crystal & symmetry & functional & result \\
\hline
RbZr2As3O12 & R-3c & r²SCAN & modulus of rigidity (G) 38.7 GPa; E-modulus 103 GPa; transverse contraction ratio 0.33; density 3.83 g/cm3; bulk modulus under hydrostatic loading 99.7 GPa; AU 1.1 \\
Mg3Mo2O11Se & P-1 & r²SCAN & average Bader volume of Mg 4.7 Å^3; average Bader volume of Mo 9.1 Å^3; average Bader volume of Se 15.4 Å^3; average Bader volume of O 14.3 Å^3 \\
MoV4Ti & F-43m & r²SCAN & DOS at the Fermi level 1.86 per eV per atom \\
Al3CoHf & Pnma & r²SCAN & closest Co–Al contact distance 2.30 Å; closest Hf–Al contact distance 2.88 Å \\
GaFe6La12 & Im-3 & r²SCAN & E_form 0.09 eV per atom \\
Cs3Te2S & P-62m & r2SCAN + SOC & spin splitting of the valence band 0.00 meV; energy separation of the spin-split conduction bands 0.00 meV \\
GaCaF5 & C2/c & r²SCAN & elastic tensor component C46 -12.6 GPa \\
TaRb2Te3 & P-1 & r2SCAN+rVV10 & elastic tensor component C11 25.5 GPa; elastic tensor component C12 7.5 GPa; elastic tensor component C13 4.9 GPa; elastic tensor component C22 28.8 GPa; elastic tensor component C23 11.7 GPa; elastic tensor component C33 30.8 GPa \\
Sn2AuNi & P-3m1 & r²SCAN & E_form -0.20 eV per atom \\
TiSi2-type Al2Ru & - & r²SCAN & elastic tensor component C11 371 GPa; elastic tensor component C12 76.7 GPa; elastic tensor component C13 108 GPa; elastic tensor component C22 346 GPa; elastic tensor component C23 87.0 GPa; elastic tensor component C33 402 GPa \\
GaAu3Zr2 & Pmm2 & r²SCAN & density of states at the Fermi energy including spin-orbit interaction 0.52 per eV per atom \\
Ni2Y3 & Cmmm & r²SCAN & spectral width of the indefinite-permittivity range 0.00 eV; ⟨ε2^inter⟩ (800–2500 nm) 33 \\